Calculations on Ga on Si's site next to interstitial H in α-quartz SiO2 (P3221) (charge -1, spin 1/2, about C1 symmetry, nucleus: O with 1 Si at 1.58 Å and 1 Ga at 1.84 Å, 1.84 Å from the atom with the most spin) with DD-PBE0 on HSE06 geometries (remark: this charge is never the stable one) yield a ¹⁷O Fermi contact term of -63.2 MHz, an axial component of the ¹⁷O hyperfine tensor, (A∥ − A_iso)/2 of -12.7 MHz, a ¹⁷O quadrupole coupling constant of -3.61 MHz and a site spin magnetisation (Voronoi-cell integration) of 0.077 electrons.
Calculations on a vacancy of Ga next to a vacancy of N in wurtzite GaN (P63mc) (net spin 1 μB at charge +3 and 2 μB at charge +2) with HISS (remark: the spin is unsure; may be a broken-symmetry spin state; such values missed their lab check) yield a lattice relaxation energy in charge state +3, starting from the relaxed structure of charge state +2 of 0.74 eV, a Huang–Rhys factor S for relaxation in charge state +3 from the geometry of charge state +2 of 19, an effective phonon energy at charge +3, +3/+2 configuration coordinate of 35 meV, a lattice relaxation energy in charge state +2, starting from the relaxed structure of charge state +3 of 0.70 eV, a Huang–Rhys factor S for relaxation in charge state +2 from the geometry of charge state +3 of 17 and an effective phonon energy at charge +2, +3/+2 configuration coordinate of 35 meV.
With rev-vdW-DF2, we obtain for the band of the O-H stretch of weakly hydrogen-bonded OH bonded to two Al (mixed with the O-H stretch of hydrogen-bonded OH bonded to two Al; one mode per cell) at the reacting site after the step O-H* + MoF6 → O-MoF5* + HF on hydroxylated α-Al2O3(0001) with a bridging OH density of 15.3 nm⁻² (1.4 nm² supercell) (remark: such values missed their lab check in r2SCAN+rVV10; the product may have lower forms) a harmonic vibrational wavenumber ν̃ of 3660 cm-1.
With HISS, we obtain for oxygen interstitial in low-density a-InGaZnO4 with a density of 5.53 g cm⁻³ (at a site where it rests at charge 0 as a peroxide ion, with O bonded to Zn at 1.98 Å, In at 2.17 Å, and O bonded to Ga at 1.99 Å, Zn at 2.05 Å, In at 2.57 Å, Fermi level at the conduction band minimum, against ½O2) (remark: a learned potential made the glass; not checked against measurements, and a related check on crystals missed; one site in one model) an E^f (q = 0) of 0.95 eV and an E^f (q = -2) of -1.61 eV.
With r²SCAN, we obtain for Pt_W at the (112) CTB in W (Im-3m, cubic) a Q_Bader(Pt), site nearest the fault plane of -1.27 e, a d_NN(Pt), site closest to fault plane of 2.769 Å, a QTAIM charge of Pt at a site remote from the fault of -1.28 e, a distance between Pt and its closest neighboring atom, far from the fault of 2.784 Å and a V_rel (far from the fault) of -0.3 Å3.
Calculations on calcium replacing indium in bixbyite In2O3 (Ia-3, cubic) (charge +1, spin 1, on the In site with 6 O at a mean 2.18 Å, about Ci symmetry, nucleus: In with 6 O at 2.12 to 2.32 Å, 4.81 Å from the atom with the most spin, mean of 2 alike) with r²SCAN on HSE06 geometries (remark: a lower, rearranged state exists; the isotropic part lacks core polarization) yield an isotropic hyperfine coupling constant a_iso for ¹¹⁵In of -41.5 MHz and a b(¹¹⁵In) (A∥ = a + 2b) of 0.95 MHz.
With a mean-field microkinetic model on rev-vdW-DF2 (worse than guessing on published processes), we obtain for thermal ALD of Rh on Rh(111) from Rh(acac)(cod), then NH3, then H2 (doses: 10 Pa for 2 s then 100 Pa for 10 s then 100 Pa for 10 s, with 5 s purges, acac: acetylacetonate, cod: 1,5-cyclooctadiene) (remark: this model missed its lab check; the model has no sink for the precursor's carbon, so any that stays limits growth; self-limited growth) a net Rh loading per cycle at T = 400 °C of 1.7 atoms/nm².
Calculations on the CH(SiH3)CHCHCHCH ring adsorbed on the silicon-terminated (10-11) face of hexagonal MoSi2 with optB88-vdW//rev-vdW-DF2 (remark: the same calculation in rev-vdW-DF2 missed its lab check) yield an adsorption energy ΔE_ads (exothermic negative) of -1.21 eV and a formation energy taking SiH4(g), CH4(g) and H2(g) as reference states of 4.75 eV.
Calculations on the reaction RuO4 → RuO3* + O* at a full inhibitor layer of hexanethiol (bound by HexSH → C6H13S* + ½ H2; 5.7 per nm²) on clean Ru(0001) (1.57 nm² surface unit cell) with rev-vdW-DF2//r²SCAN+rVV10 (remark: not checked against measurements; other bonds change too; the inhibitors move aside, over an unknown barrier; the top may be a constrained point on the way into the layer) yield an E_TS − E(separated reactants) of 0.35 eV and a TS energy on the inhibited surface relative to that on the uninhibited surface, each at its best site of 4.88 eV.
With r²SCAN + Landauer transport, we obtain for interstitial C at the asymmetric 40.5° grain boundary (5 -14 3)/(-5 -13 6) (Σ23) in bcc Mo (site ranked 43 of 82 from the most stable by a learned potential, 0.66 solute atoms per nm²) (remark: this method missed its lab check on pure metals' clean boundaries) a solute-induced increase in specific grain boundary resistance of 0.029 fΩ m², an ASR (area-specific resistance) of 0.956 fΩ m², an average probability that an electron coming from the (5 -14 3) grain is reflected of 54.2 %, an average probability that an electron coming from the (-5 -13 6) grain is reflected of 53.5 % and a ballistic Landauer conductance per unit area of 0.5627 ×10¹⁵ S/m².
With r²SCAN+rVV10, we obtain for monolayer GaSe-type AlS on a polar monolayer of CuInP2S6 (√3×√3 on 1×1 cells, rotated by 30°, the polar layer strained to fit, the polar layer's dipole away from GaSe-type AlS, which lies on its side without the Cu) (remark: not checked against measurements) a valence band edge of GaSe-type AlS relative to the vacuum below the polar layer of -5.886 eV, a conduction band offset (GaSe-type AlS's edge minus the polar layer's) of 0.569 eV and a conduction band edge of GaSe-type AlS relative to the vacuum below the polar layer of -3.546 eV.
With rev-vdW-DF2, we obtain for Ta(NH2)Br2_ad + H_ad → Ta(NH2)Br_ad + HBr_ad on TaN(10-11) (ε phase, N-terminated) (remark: this method missed its lab check; no saddle, and the path may rise further) an activation energy along the proposed path, from separately adsorbed reactants of 3.16 eV.
Calculations on the gas-phase dissociative ionization e⁻ + Ag(PMe3) → Ag + PMe3⁺ + 2 e⁻ with ωB97M-V//ωB97X-D3(BJ) (remark: not checked against measurements) yield an E_th (thermochemical, 0 K) of 8.25 eV.
Calculations on silicon replacing hafnium in monoclinic HfO2 (P2_1/c, monoclinic) with r²SCAN with HSE06 band edges (remark: the carriers may be the host's own; a charge may not be stable; the host's gap may be too narrow; the carriers probably lie mostly on the host's atoms) yield a charge-state transition level (4+/3+) referenced to the VBM of 0.36 eV, a charge-state transition level (4+/3+) under the CBM of 5.32 eV, a charge-state transition level (3+/2+) referenced to the VBM of 0.38 eV and a charge-state transition level (3+/2+) under the CBM of 5.30 eV.
With HSE06 on r²SCAN geometries, we obtain for an O atom (neighbours Ga at 1.89 Å (which has 4 O), Ga at 1.91 Å (4 O), In at 2.17 Å (5 O); 3.03 Å from the defect) at an O vacancy (charge +1; the missing O was bonded to 3 In; nearest metals In at 1.8 Å, In at 2.1 Å, In at 2.3 Å, In at 3.1 Å and Ga at 3.3 Å) in amorphous 2:1:1 indium-gallium-zinc oxide (remark: not checked against measurements; a learned potential made the glass; it may ionize in a larger cell; this form is never the stable one in HSE06) a ¹⁷O Fermi contact term of -102 MHz, a principal ¹⁷O hyperfine coupling constant of smallest magnitude of -92.0 MHz, an oxygen-17 principal hyperfine parameter A of intermediate magnitude of -93.0 MHz and an oxygen-17 principal hyperfine parameter A of largest magnitude of -122 MHz.
Calculations on B-for-Hf substitution at the (010)-plane 180° ferroelectric domain wall in o-phase (Pca2_1) Hf0.5Zr0.5O2 (wall: locally Pbca with tetragonal pattern reversed and polar layers in register, cation order: alternating planes along c, charge: -1, defect position: (0, 0, 0) in nonpolar parent cell, wall area per defect: 53 Å², wall motion: O crosses cation plane) with r²SCAN+rVV10 (remark: not checked against measurements; an upper bound; uncorrected for its images' field, which can attract the wall) yield an activation energy of the single wall step that crosses the defect, taken in the easier direction of 1.902 eV, a migration barrier for the domain-wall step through the defect, harder direction of 1.928 eV, an overall migration barrier of the domain wall past the defect in the easier direction of 1.957 eV and a largest overall uphill energy for the domain wall to get past the defect, harder of the two directions of 1.957 eV.
With HSE06 on r²SCAN+rVV10 geometries, we obtain for a free-standing (112) film of 8 cation layers cut from tetragonal (P42/nmc) Hf0.5Zr0.5O2 (indexed on a 3.6 × 3.6 × 5.2 Å cell, Hf and Zr in alternate planes, bare) (remark: not checked against measurements) a parent-crystal ΔE vs. bulk monoclinic (P21/c) of 124.8 meV per cation.
With r²SCAN+rVV10, we obtain for the reaction Si-Si + H2 → Si-H + H-Si of one molecule with one Si-Si bond in a-Si:H with 10 at.% H (H12Si108 model) (at one 2.33 Å bond picked as typical, with the attacked Si bonded to 4 Si, and the leaving Si to 4 Si at angles of 89°, 111° and 134° to the bond, at the transition state) (remark: a learned potential made the glass; other bonds change too) an atoms-in-molecules (AIM) charge on the Si undergoing attack of 0.61 e, a Bader charge on the leaving Si atom of 0.13 e, a partial charge (Bader) on the attacking H of the molecule of -0.44 e and a Bader effective charge of the H atom that undergoes transfer of -0.44 e.
Calculations on the reaction Al(CH3)3* → Al(CH3)2* + CH3* on Al/Ni-terminated NiAl(110) precovered with 7.5 CH3 per nm² (0.94 nm² surface supercell) with optB88-vdW//rev-vdW-DF2 (remark: the same calculation in rev-vdW-DF2 missed its lab check on clean surfaces' barriers; the barrier may be too high, as the path starts above the reactants' lowest state; the saddle has no imaginary mode on a rigid slab; it binds differently on the clean surface) yield a change in transition-state energy from the clean surface, with both energies relative to the gas of 1.25 eV.
Calculations on AlN (wurtzite), Mg content 8.33% and Hf content 8.33% of cation sites ((0001) thin film under +3% biaxial strain, one quasirandom Al40Mg4Hf4N48 supercell) with DFT-LDA (remark: not checked against measurements) yield a lattice constant a of 3.249 Å and a cell length c of 4.817 Å.
Calculations on one Kr atom in amorphous Si2N2O with r²SCAN+rVV10 (remark: not checked against measurements; a learned potential made the glass) yield an energy barrier for permeation from the gas phase to the highest saddle point on the most favourable path through the glass, median across 5 simulation cells of 6.46 eV and a zero-point-corrected permeation barrier (maximum along the most favorable pathway through the glass, referenced to the isolated gas-phase species, median of 5 simulation cells) of 6.49 eV.
Calculations on the reaction O-H* + MoO2Br2 → O-MoOBr2(OH)* on amorphous WO3 with an OH density of 4.1 nm⁻², as a model of native W oxide (1.46 nm² supercell, gas pressure 10 Pa) with transition-state theory on ωB97M-V//r²SCAN+rVV10 (remark: r2SCAN+rVV10 missed its lab check on sticking probabilities; a lower path may exist; includes a surface proton's move; one patch of a glass that a learned potential made; the product can fall back, so it assumes a further step that takes 1 s; with estimated vibrations) yield a log10 of the net rate per site in s⁻¹ at 150 °C, ignoring competing reactions of -7.7, a log10 of the net rate per site in s⁻¹ at 250 °C, ignoring competing reactions of -9.0, a log10 of the net rate per site in s⁻¹ at 350 °C, ignoring competing reactions of -9.8 and a log10 of the net rate per site in s⁻¹ at 450 °C, ignoring competing reactions of -10.4.
With PBE0-D3(BJ), we obtain for gaseous HfF4(PH3) a shortest Hf–F bond distance between the central atom and a ligand of 1.895 Å, a maximum centre–ligand Hf–F bond distance of 1.905 Å, a coordination bond length Hf-P, central atom to ligand of 2.951 Å, an IAO atomic charge at the Hf centre of 1.87 e and a Q_Bader of the central Hf of 2.79 e.
Calculations on the aqueous conversion of [YF4(H2O)3]⁻ (distorted capped trigonal prismatic, singlet) to [YF4(H2O)2]⁻ (octahedral, singlet) (water gained or lost referenced to the liquid) with LC-ωPBE-D3(BJ)/SMD//B3LYP-D4 with no outer waters (remark: not checked against measurements) yield a standard Gibbs energy difference (products − reactants) at 25 °C of -22.9 kJ/mol.